DFT results

Crystal; System; Method; Remark; Total IR intensity of their stretching modes after the reaction step (electric field normal to the surface) [km/mol]
hydroxylated bixbyite Y2O3(111) slab carrying 3.1 bridge-bonded OH per nm²; those unreacted O-H bonds that were held in place (5 per cell) around the step O-H* + SiMe3(NMe2) → O-SiMe3* + HNMe2, lateral cell size 1.9 nm²; finite-field PBEsol; "not checked against measurements; the product may have lower forms; each bond is taken as a local mode"; 51